crystal, space group, case, method, remark, result
gas-phase dissociative ionization e⁻ + TeMe(CF3) → TeMe⁺ + CF3 + 2 e⁻, -, -, ωB97M-V//ωB97X-D3(BJ), not checked against measurements, "E_th (thermochemical, 0 K) 10.64 eV"
InP, F-43m, "Mn on In's site at the antiphase boundary on (110), after sliding sideways from the ideal structure, charge -1", HSE06 on r2SCAN geometries, not checked against measurements, "E_seg at the site nearest the fault plane, negative for binding 0.400 eV; E_seg at the most stable site near the fault, negative for binding -0.060 eV"
Cu(111) with adsorbed GaCl3 and no other surface species or termination layer, -, "coverage 1.14 per nm², reacted: split into GaCl (on Cu) and 2 × Cl (on Cu), 2 Ga-Cl bonds opened", vdW-DF2, -, d_min(Ga_ads-Cu_surf) 2.55 angstrom
titanium disilicide, "Fddd, #70", manganese atom occupying a silicon lattice site, RPBE on r2SCAN geometries, not checked against measurements, solution energy of Mn relative to bulk Mn and bulk Si 1.33 eV
α-aluminium oxide, -, copper atom occupying an aluminum lattice site, DD-RSH-CAM, this method missed its lab check on levels, "PL FWHM (300 K, electron capture, initial charge 0) 0.87 eV"
amorphous phase of In-Ga-Zn-O with 3:1:2 cation stoichiometry, -, "Ga atom (bonded to 4 O; 3.88 Å from the defect) at an O vacancy (charge +2; the missing O was bonded to 3 In and 1 Ga; nearest metals Ga at 2.2 Å, In at 2.3 Å, In at 2.4 Å, In at 2.5 Å and Zn at 3.2 Å)", r2SCAN, "not checked against measurements; a learned potential made the glass; without the cell's charged background, about 0.2 eV higher per unit of positive charge; with the core hole its sign may differ", Ga 1s XPS binding energy shift (initial-state approximation) referenced to the mean of all Ga sites in the defect-free film 0.41 eV; initial-state gallium 1s core-electron binding energy minus that of the same atom without the defect 0.12 eV
unmodified (-111) face of monoclinic-phase HfO2, -, "ligand transfer O* + NbF5 → O-NbF4* + F*, which hands F to a top Hf atom (originally bonded to 6 O), periodic surface cell, 1.31 nm² in area", transition-state theory on ωB97M-V//r2SCAN+rVV10, not checked against measurements; a higher saddle may lie on the way, log10 of the kinetic constant in s⁻¹ for the adsorbed molecule passing over the barrier at 150 °C 6.6; log10 of the kinetic constant in s⁻¹ for the adsorbed molecule passing over the barrier at 250 °C 7.7; log10 of the kinetic constant in s⁻¹ for the adsorbed molecule passing over the barrier at 350 °C 8.5
wurtzite GaN, P63mc, "Sb on N's site, charge +1, spin 1/2, about C1 symmetry, nucleus: Ga with 4 N at 1.92 to 1.96 Å, 5.01 Å from the atom with the most spin", DD-PBE0 on HSE06 geometries, -, ⁶⁹Ga quadrupolar coupling constant C_Q -11.8 MHz; Voronoi atomic spin population ρ 0.007 electrons
B-tantalum(V) oxide, -, copper atom occupying a tantalum lattice site, r2SCAN, -, "nearest-neighbour Cu–O distance, charge state +3 1.87 angstrom; magnitude of the Cu displacement from its lattice site for defect charge +3 0.55 angstrom; nearest-neighbour Cu–O distance, charge state +1 1.80 angstrom; magnitude of the Cu displacement from its lattice site for defect charge +1 0.45 angstrom; nearest-neighbour Cu–O distance, charge state -3 1.90 angstrom; magnitude of the Cu displacement from its lattice site for defect charge -3 0.09 angstrom"
SiHI2(ads) → SiHI(ads) + I(ads) on the Mo(111) surface, -, -, harmonic transition-state theory on RPBE//rev-vdW-DF2, the saddle is mainly another motion than the bond's breaking; a reactant or product has no intact minimum; further bonds break past the saddle, log10 of the rate constant of the forward reaction in s⁻¹ at 200 °C 11.6; log10 of the rate constant of the forward reaction in s⁻¹ at 300 °C 11.7; log10 of the rate constant of the forward reaction in s⁻¹ at 400 °C 11.8
4H-carborundum, -, "hafnium atom occupying a carbon lattice site, 4H polytype, hexagonal C site, charge state +2, Hf relaxed off-center, resembling a vacancy-interstitial pair, free-carrier scattering neglected, defect concentration 1×10²⁰ cm⁻³, directionally averaged", HSE06 (partly with r2SCAN force constants) + T-matrix and Boltzmann transport, "the same calculation in r2SCAN missed its lab check on dopants that give free carriers; the defect's scattering is probably a little low; from a small supercell, whose images affect the defect strongly", loss of lattice thermal conductivity (LTC) at 300 K 79 %; defect-induced thermal resistivity at 300 K 8.2 m K/kW
Al-O cleavage by HCl(aq) in a model of Al silicate (cluster: [Al(OH)3-OSi(OH)3]⁻), -, "pathway with the new ligand coordinating to the metal first, 3 additional explicit waters, preformed etchant complex at 1 mol/L", ωB97M-V/C-PCM//B3LYP-D4, "this method missed its lab check; the change with temperature is unreliable; the metal has fewer neighbors than in many solids, so may react far more easily than its film; the metal may hold too few waters; ωB97M-V's barriers on metals are below measured ones; forms with a further bridge, which can be much lower, were left out", log10(k_Eyring/s⁻¹) per bond at 80 °C with 1 mol/L pre-associated etchant 6.0
elementary step SiCl2I2* → SiCl2I* + I* on the Si-terminated (011) surface of MnP-type RhSi (axes b < a < c), -, -, optB88-vdW//rev-vdW-DF2, the same calculation in rev-vdW-DF2 missed its lab check, transition-state energy relative to the adsorbed reactant 0.13 eV; apparent activation energy relative to the gas-phase reactant -0.82 eV
"heavily hafnium-doped ZnO (P63mc, 2.78% of the zinc replaced, 1.2×10²¹ dopant atoms/cm³)", -, "host at its undoped r2SCAN lattice constants, with an ordered array of neutral impurities", r2SCAN, the same calculation in HSE06 missed its lab check, spin-orbit correction to the optical effective mass m*_opt in a rigid-band model of the pristine host at equal electron density 0.0 %
appearance of Cl⁺ from gaseous WCl5(AsH3) under electron impact (co-products: WCl4(AsH3) + 2 e⁻), -, -, PBE0-D3(BJ)//ωB97X-D3(BJ), not checked against measurements, "E_th (thermochemical, 0 K) 15.64 eV"
gaseous Al2Me6⁻, -, "doublet, rearranged, anion of: trimethylaluminium dimer", ωB97X-D3(BJ), -, d(Al–Al) 2.839 angstrom; minimum interatomic separation between Al and C 1.999 angstrom
gas-phase formation of Mo(C2H5)Cl4 and Zn(C2H5)Cl from MoCl5 and Zn(C2H5)2 via ligand exchange, -, -, transition-state theory with Eckart tunneling on r2SCAN-D4//ωB97X-D3(BJ), "not checked against measurements; overstated, as the saddle lies below the reactants", log₁₀ of the second-order rate constant (cm³ molecule⁻¹ s⁻¹) in the infinite-pressure limit at 100 °C -13.0; log₁₀ of the second-order rate constant (cm³ molecule⁻¹ s⁻¹) in the infinite-pressure limit at 200 °C -13.7; log₁₀ of the second-order rate constant (cm³ molecule⁻¹ s⁻¹) in the infinite-pressure limit at 300 °C -14.1; log₁₀ of the second-order rate constant (cm³ molecule⁻¹ s⁻¹) in the infinite-pressure limit at 400 °C -14.4
CN(a) → C(a) + N(a) step on a TaSi2(10-12) slab with Si termination, -, -, optB88-vdW//rev-vdW-DF2, not checked against measurements; the surface itself rearranges, "surface reaction energy ΔE, each adsorbate in its own cell -0.63 eV"
LaNiBN, "P4/nmm, #129", relaxed using the r2SCAN functional, PBEsol + Boltzmann transport with a constant mean free path, the same calculation in r2SCAN missed its lab check, apparent carrier density 1/(e·abs(⟨R_H⟩)) at 295 K 2.87 ×10²² cm⁻³; ratio of Hall mobility to mean free path (in nm) at 295 K 1.80 cm² V⁻¹ s⁻¹
amorphous Ga-Zn oxide (Ga:Zn = 1:2), -, "O atom (bonded to 2 Ga and 2 Zn; to 2 Ga and 1 Zn without the defect; 2.92 Å from the defect) at an O vacancy (charge +2; the missing O was bonded to 1 Ga and 2 Zn; nearest metals Zn at 2.1 Å, Ga at 2.5 Å, Zn at 2.5 Å, Ga at 2.6 Å and Ga at 3.7 Å)", HSE06 on r2SCAN geometries, such values missed their lab check; a learned potential made the glass, ¹⁷O quadrupolar coupling constant C_Q -3.98 MHz
the gas-phase reaction GeMe4 + NH3 → GeMe3(NH2) + CH4, -, -, transition-state theory on r2SCAN-D4//PBE0-D3(BJ), not checked against measurements; the barrier from the reactants' complex may be much higher, "log10(k′/s⁻¹), with k′ the pseudo-first-order rate constant at 100 Pa co-reactant and 200 °C -20.7; log10(k′/s⁻¹), with k′ the pseudo-first-order rate constant at 100 Pa co-reactant and 300 °C -16.5; log10(k′/s⁻¹), with k′ the pseudo-first-order rate constant at 100 Pa co-reactant and 400 °C -13.5"
amorphous InGaZnO4, -, "24 Zn atoms, defect-free, quenched sample 7", r2SCAN, not checked against measurements; a learned potential made the glass, "site-averaged Zn 1s binding energy shift ΔE_B neglecting final-state effects for the 17 atoms with a first coordination shell of 4 O, relative to the overall Zn average 0.08 eV; site-averaged Zn 1s binding energy shift ΔE_B neglecting final-state effects for the 5 atoms with a first coordination shell of 5 O, relative to the overall Zn average -0.15 eV"
Al3Lu, "Pm-3m, #221", "random distribution of Lu on the Al sublattice, c = 5.8/100 per lattice site, or 8% relative to Al sites only, static ions, directional average", r2SCAN + Kubo-Greenwood on PBEsol geometries, not checked against measurements, residual (zero-temperature) resistivity 71.1 μΩ·cm; concentration-normalised residual resistivity of the defects 12 μΩ cm per % of sites
H-passivated Si(111) surface with one H bonded to each top-layer Si, -, "band of the rock of CH3 bonded to C (mixed with the C-C stretch of CH3 bonded to C; rock of CH3 bonded to N; the lower in wavenumber of 2 such; 3 modes per cell) at the reacting site after the step Si-H* + Hf(NEtMe)4 → Si-Hf(NEtMe)3* + HNEtMe, computational cell 1.2 nm² in area", rev-vdW-DF2, not checked against measurements; the product may have lower forms, IR intensity per cell with the field normal to the surface 4.2 km/mol
amorphous phase of In-Ga-Zn-O with 1:3:6 cation stoichiometry, -, "O atom (bonded to 1 Ga and 3 Zn at 1.90 to 2.22 Å), melt-quench model no. 4, without defects", r2SCAN with semicore states, such values missed their lab check; a learned potential made the glass, ¹⁷O quadrupolar coupling constant C_Q -2.68 MHz
monoclinic zirconium oxide, -, "hydrogen in an interstitial position, charge 0, spin 1/2, about C1 symmetry, nucleus: O with 4 Zr at 2.15 to 2.24 Å, 2.2 Å from the atom with the most spin", HSE06, this charge is never the stable one, ¹⁷O A-tensor eigenvalue of smallest magnitude 2.70 MHz; principal component of A(¹⁷O) with the second-largest magnitude 3.18 MHz; largest-magnitude principal value of the ¹⁷O hyperfine tensor -5.16 MHz; core spin-polarisation contribution to A_iso(¹⁷O) 0.88 MHz
"wurtzite GaN alloyed with Sc at 33.3% of cation sites, with Sc filling contiguous (0001) planes in turn", -, "zero stress, Ga32Sc16N48 supercell, homogeneous polarization switching via the layered hexagonal phase", r2SCAN, -, half of the polarisation reversal 2P_s along the c-axis 120.3 μC/cm²
the reaction CO2* → CO* + O* on Al/Sc-terminated Al3Sc(111), -, -, harmonic transition-state theory on optB88-vdW//rev-vdW-DF2, the same calculation in rev-vdW-DF2 missed its lab check on barriers, "log10 of the rate constant of the forward reaction in s⁻¹ at 200 °C 10.8; log10 of the rate constant of the forward reaction in s⁻¹ at 300 °C 11.4; log10 of the rate constant of the forward reaction in s⁻¹ at 400 °C 11.9; log₁₀(k_−1/s⁻¹), reverse step, per site with θ = 1 for each reacting adsorbate, T = 300 °C -3.0; log10 of the fraction of gas-phase collisions with the surface that lead to reaction at 300 °C 0.0"
gaseous Pd(OH)⁺, -, "triplet, cation of: hydroxopalladium", ωB97X-D3(BJ), -, harmonic vibrational frequency of mode 1 of 3 (ascending order) 506 cm-1; harmonic vibrational frequency of mode 2 of 3 (ascending order) 760 cm-1; harmonic vibrational frequency of mode 3 of 3 (ascending order) 3683 cm-1
rutile SnO2, P42/mnm, "N on O's site, charge +2, spin 1/2, about C1 symmetry, nucleus: Sn with 6 O at 2.04 to 2.09 Å, 4.31 Å from the atom with the most spin", HSE06, this charge is never the stable one; the isotropic part lacks core polarization, isotropic ¹¹⁹Sn hyperfine coupling constant A_iso 20.8 MHz; A_dip(¹¹⁹Sn) (A∥ = A_iso + 2A_dip) 0.50 MHz
SiGe (F-43m) with a substitutional bismuth concentration of 1.5×10²¹ cm⁻³ (6.25% of the germanium sublattice), -, "atomically ordered alloy, neutral dopants on a regular lattice, r2SCAN cell of the dopant-free crystal, SOC off", TASK on r2SCAN geometries, not checked against measurements, ratio of free-electron concentration to dopant concentration 1
"vacancy-compensated Ba-doped Pca2₁ ZrO2, Ba on 3.12% of cation sites and vacancies on 1.56% of O sites", -, "(111) film, equibiaxial strain -2%, one SQS realization, cell contents Zr31BaO63", HSE06 on r2SCAN+rVV10 geometries, not checked against measurements, computed band gap E_g (counting any defect levels) 5.27 eV